At the transition-state theory on rev-vdW-DF2//r2SCAN+rVV10 level, the reaction HfCl4 → HfCl3* + Cl* at a full inhibitor layer of pivalic acid (bound by tBuCOOH → C5H9O2* + ½ H2; 3.4 per nm²) on clean copper (111) surface (1.48 nm² periodic slab, gas held at 10 Pa) (remark: not checked against measurements; from a constrained structure, not a true saddle; the inhibitors move aside, over an unknown barrier; the top may be a constrained point on the way into the layer; with estimated vibrations) shows a log10 of the net rate per site in s⁻¹ at 150 °C, ignoring competing reactions of -14.0, a log10 of the net rate per site in s⁻¹ at 250 °C, ignoring competing reactions of -11.4 and a log10 of the net rate per site in s⁻¹ at 350 °C, ignoring competing reactions of -9.6.

According to transition-state theory on r2SCAN+rVV10, the reaction HfCp(OMe)3 → C8H13HfO3* + H* (by C-H scission, with the H going to the surface's N; HfCp(OMe)3 = (cyclopentadienyl)trimethoxohafnium) on clean TiN(100) surface (1.16 nm² periodic slab, gas held at 10 Pa) (remark: this method missed its lab check on sticking probabilities; crowded by its periodic images; the product can fall back, so it assumes a further step that takes 1 s) has a log10 of the net rate per site in s⁻¹ at 150 °C, ignoring competing reactions of -13.4, a log10 of the net rate per site in s⁻¹ at 250 °C, ignoring competing reactions of -11.1, a log10 of the net rate per site in s⁻¹ at 350 °C, ignoring competing reactions of -9.4 and a log10 of the net rate per site in s⁻¹ at 450 °C, ignoring competing reactions of -8.3.

At the transition-state theory on ωB97M-V//r2SCAN+rVV10 level, the reaction O-H* + Ru(tmm)(CO)3 → O-Ru(CO)3(tmm·H)* (Ru(tmm)(CO)3 = tricarbonyl(trimethylenemethane)ruthenium) at a full inhibitor layer of bis(dimethylamino)dimethylsilane (bound by SiMe2(NMe2)2 + H* → SiC4H12N* + C2H7N; 2.0 per nm²), less one molecule per cell, on amorphous TiO2 with 4.1 OH/nm² (1.46 nm² periodic slab, gas held at 10 Pa) (remark: not checked against measurements; one patch of a glass that a learned potential made; the product can fall back, so it assumes a further step that takes 1 s; with estimated vibrations) shows a log10 of the net rate per site in s⁻¹ at 150 °C, ignoring competing reactions of -8.5, a log10 of the net rate per site in s⁻¹ at 250 °C, ignoring competing reactions of -7.3 and a log10 of the net rate per site in s⁻¹ at 350 °C, ignoring competing reactions of -8.0.

According to transition-state theory on r2SCAN+rVV10, the reaction N-H* + Hf(NMe2)4 → N-Hf(NMe2)3* + HNMe2 (Hf(NMe2)4 = tetrakis(dimethylamido)hafnium) at a full inhibitor layer of benzotriazole (bound by benzotriazole + NH2* → C6H4N3* + NH3; 3.4 per nm²), less one molecule per cell, on a-Si3N4 with 4.3 NH2/nm² and 4.3 NH/nm² (1.16 nm² periodic slab, gas held at 10 Pa) (remark: not checked against measurements; its edge-sharing tetrahedra may be unusually reactive; one patch of a glass that a learned potential made; the slab has a lower form; with estimated vibrations) has a log10 of the net rate per site in s⁻¹ at 150 °C, ignoring competing reactions of -13.1, a log10 of the net rate per site in s⁻¹ at 250 °C, ignoring competing reactions of -11.9 and a log10 of the net rate per site in s⁻¹ at 350 °C, ignoring competing reactions of -11.0.

According to transition-state theory on ωB97M-V//r2SCAN+rVV10, the reaction O-H* + Hf(NMe2)4 → O-Hf(NMe2)3* + HNMe2 (Hf(NMe2)4 = tetrakis(dimethylamido)hafnium) at a full inhibitor layer of butyltrihydroxysilane (bound by Si(nBu)(OH)3 + H* → SiC4H11O2* + H2O; 2.8 per nm²), less one molecule per cell, on amorphous SiO2 with 4.1 OH/nm² (1.45 nm² periodic slab, gas held at 10 Pa) (remark: not checked against measurements; from a constrained structure, not a true saddle; one patch of a glass that a learned potential made; the slab has a lower form; with estimated vibrations) has a log10 of the net rate per site in s⁻¹ at 150 °C, ignoring competing reactions of 4.1, a log10 of the net rate per site in s⁻¹ at 250 °C, ignoring competing reactions of 4.1 and a log10 of the net rate per site in s⁻¹ at 350 °C, ignoring competing reactions of 4.0.

According to transition-state theory on optB88-vdW//r2SCAN+rVV10, the reaction BuSH → SBu* + H* (by S-H scission, opening one of the surface's Si-Si bonds; BuSH = butanethiol) on NH2/H-terminated Si(100)-(2×1) (one of each per dimer, all NH2 on the same side of the dimer row) (1.18 nm² periodic slab, gas held at 10 Pa) (remark: r2SCAN+rVV10 missed its lab check on sticking probabilities; with estimated vibrations) has a log10 of the net rate per site in s⁻¹ at 150 °C, ignoring competing reactions of -14.3, a log10 of the net rate per site in s⁻¹ at 250 °C, ignoring competing reactions of -12.0, a log10 of the net rate per site in s⁻¹ at 350 °C, ignoring competing reactions of -10.4 and a log10 of the net rate per site in s⁻¹ at 450 °C, ignoring competing reactions of -9.7.

At the transition-state theory on ωB97M-V//r2SCAN+rVV10 level, the reaction O-H* + Mo(NtBu)2(NMe2)2 → O-Mo(NtBu)(NHtBu)(NMe2)2* (Mo(NtBu)2(NMe2)2 = bis(tert-butylimido)bis(dimethylamido)molybdenum) on hydroxylated monoclinic ZrO2(-111) facet bearing 4.5 bridging OH groups per square nanometer (1.33 nm² periodic slab, gas held at 10 Pa) (remark: r2SCAN+rVV10 missed its lab check on sticking probabilities; includes a rearrangement of the surface; the product can fall back, so it assumes a further step that takes 1 s; the product is barely a minimum) shows a log10 of the net rate per site in s⁻¹ at 150 °C, ignoring competing reactions of -5.8, a log10 of the net rate per site in s⁻¹ at 250 °C, ignoring competing reactions of -4.8, a log10 of the net rate per site in s⁻¹ at 350 °C, ignoring competing reactions of -5.7 and a log10 of the net rate per site in s⁻¹ at 450 °C, ignoring competing reactions of -7.8.

At the transition-state theory on rev-vdW-DF2//r2SCAN+rVV10 level, the reaction TiCl4 → TiCl3* + Cl* on disordered RuO2 layer on Ru(0001), with 3.8 OH per nm² (a model of ruthenium's native oxide) (1.57 nm² cell, gas at 10 Pa) (remark: this method missed its lab check on sticking probabilities; a lower path may exist; a structure isn't fully relaxed; its electronic state is in doubt; one patch of a glass that a learned potential made; the product can fall back, so it assumes a further step that takes 1 s; the reference surface relaxed to a lower form) shows a log10 of the net rate per site in s⁻¹ at 150 °C, ignoring competing reactions of -7.8, a log10 of the net rate per site in s⁻¹ at 250 °C, ignoring competing reactions of -6.3, a log10 of the net rate per site in s⁻¹ at 350 °C, ignoring competing reactions of -5.2 and a log10 of the net rate per site in s⁻¹ at 450 °C, ignoring competing reactions of -4.6.